DFT results

At the r2SCAN+rVV10 level, CsCd₄As₂I₃ (P4̄m2, tetragonal) shows a density of 5.20 g cm⁻³, an energy relative to competing phases of 28 meV atom⁻¹ and a cohesive energy (E_coh) of 2.29 eV per atom.
According to DFT-PBEsol, TlAuO2 (I-42d) has a ΔHf of -0.05 eV per atom.
According to linear response in r2SCAN, Ra₇BaPt (I4mm, tetragonal) has an electron-phonon coupling constant λ (r2SCAN) of 0.13.
At the DFT-r2SCAN level, TlPb₃Se₄ (Pm3̄m, cubic) shows a density of 8.17 g cm⁻³, an energy relative to competing phases of 21 meV atom⁻¹, a cohesive energy (E_coh) of 3.16 eV per atom and a D(EF) of 0.26 per eV per atom.
According to DFT-r2SCAN, YRe₂ (Fd3̄m, cubic) has a magnetization M of 0.00 Bohr magnetons per atom.
At the DFT-r2SCAN level, SmRuGe (Pnma, orthorhombic) shows a density of 9.30 g cm⁻³, an energy relative to competing phases of 59 meV atom⁻¹ and a D(EF) of 0.67 per eV per atom.
According to r2SCAN, averaged at 300 K, 2H-LiNbS₂ has a mean hole effective mass mh* of 0.58 m_e.
According to HSE06+D3, CdInGaS4 (R3m) has a ΔHf of -0.71 eV per atom.